Calculated properties

Task: estimate the r2SCAN+rVV10 result for PdBi intermetallic [P63/mmc].
Answer: bulk modulus 106 GPa

Task: estimate the r2SCAN+U result for Ni2GeO4 [Fd-3m].
Answer: bulk modulus 208 GPa
In the lab, Ni2GeO4 (Fd-3m) shows a bulk modulus of 203 GPa.

Task: estimate the r2SCAN+rVV10 result for U3NbC4 [Pm-3m].
Answer: bulk modulus 223 GPa

Task: estimate the r2SCAN result for Y4P3Se [I4/mmm].
Answer: bulk modulus 90 GPa

Q: What does r2SCAN+rVV10 give for Sn3Se4 (tin selenide) [R-3m]?
A: The bulk modulus is 39 GPa.

Q: What does r2SCAN give for Pd5CdS (palladium cadmium sulfide) [P4/mmm]?
A: The bulk modulus is 154 GPa.

Task: estimate the r2SCAN result for KLuZnSe3 (potassium lutetium zinc selenide) [Cmcm].
Answer: bulk modulus 28 GPa

Task: estimate the r2SCAN result for ZnGeTeO6 [P312].
Answer: bulk modulus 154 GPa

Task: estimate the r2SCAN+rVV10 result for Dy5CoBi2 intermetallic [Pnma].
Answer: bulk modulus 61 GPa

Q: What does r2SCAN give for Hf4CO [P21/c]?
A: The bulk modulus is 181 GPa.

Q: What does r2SCAN give for Hf3Se2 [I4/mmm]?
A: The bulk modulus is 53 GPa.

Task: estimate the r2SCAN result for MgSe2O5 [Pbcn].
Answer: bulk modulus 64 GPa

Q: What does r2SCAN+rVV10 give for Ti4GeN3 [P63/mmc]?
A: The bulk modulus is 230 GPa.

Task: estimate the r2SCAN+rVV10 result for ZnGa2SiP4 [I-42m].
Answer: bulk modulus 93 GPa

Q: What does r2SCAN+rVV10 give for Cd2Si2BiP3 [C2]?
A: The bulk modulus is 70 GPa.

Task: estimate the r2SCAN result for Sr2Au6Ga3 intermetallic [R-3c].
Answer: bulk modulus 89 GPa

Q: What does r2SCAN give for ScCoNiSn intermetallic [F-43m]?
A: The bulk modulus is 133 GPa.

Q: What does r2SCAN give for CaLa5Sn3 intermetallic [Pnma]?
A: The bulk modulus is 39 GPa.

Q: What does PBEsol give for La2Ir2O7 [Fd-3m]?
A: The bulk modulus is 202 GPa.

Task: estimate the PBEsol result for tetragonal Cr2B.
Answer: bulk modulus 315 GPa

Q: What does r2SCAN+U give for NaNdMnWO6 [P21]?
A: The bulk modulus is 129 GPa.

Task: estimate the r2SCAN+U result for Cu20O8(AsO4)7(PO4) [P1].
Answer: bulk modulus 92 GPa

Q: What does r2SCAN+rVV10 give for Zr4GaC2 (zirconium gallium carbide) [P63/mmc]?
A: The bulk modulus is 136 GPa.

Q: What does r2SCAN give for Heusler Ni2TaGa?
A: The bulk modulus is 212 GPa.